Computed values

When NaSc2NbO6 (R3) is calculated with GGA-PBEsol, the volume per atom is 12.0 Å³ per atom.
In the lab, Sr2Sn (NiSiTi type, Pnma) shows a density of 4.29 g/cm³ (X-ray diffraction). We ran r²SCAN on Sr2Sn (Fm-3m) and found that its density ρ is 3.801 g cm⁻³, its mean distance to the closest neighbouring atom is 3.468 Å, its cell parameter a is 8.009 Å and its average of the 8 shortest interatomic distances from the Sn site is 3.468 Å.
We ran DFT-LDA on YLuPAsO8 (I-4m2) (remark: doubtful: it includes the strain energy of another functional's geometry) and found that its formation energy from the elements is -3.06 eV per atom.
When Hf4CoAg (P4/mmm) is calculated with r²SCAN, the lowest ω_opt(Γ) (< 0 if imaginary) is 57.35 cm^-1.
When Al6PAs5 (C222) (-1.5% biaxial strain in the (001) plane) is calculated with r²SCAN, the volume per atom is 22.1 Å³ per atom.
We ran r²SCAN on ordered Mg1.5Zn0.5SiO4 (Cm) (+1% uniaxial strain along [001]) and found that its volume per atom is 8.8 Å³ per atom.
We ran r²SCAN on Ti4Cr (I4/m) and found that its formation energy from the elements is 0.08 eV per atom.
We ran GGA-PBEsol on MoZn2Al (P4/mmm) (+4.5% shear strain between [100] and [001]) (remark: without LO-TO splitting) and found that its highest Γ-point phonon frequency is 343 cm^-1.